Calculated properties

Calculations on an O vacancy with added 2 F near the interface of amorphous HfO2 on amorphous In3GaZn2O8 (0.5 Å into the amorphous In3GaZn2O8 from interface 1) with HSE06 (remark: one site in one model; a lower structure may be missing; not checked against measurements) yield a binding energy (positive if bound) relative to 2 separate atoms of interstitial F 5.4 Å into the amorphous In3GaZn2O8, Fermi level at the VBM of amorphous In3GaZn2O8 of -0.62 eV and an Eb (positive = bound) vs. 2 isolated interstitial F atoms 5.4 Å into a-In3GaZn2O8, EF at midgap of a-In3GaZn2O8 of 3.91 eV.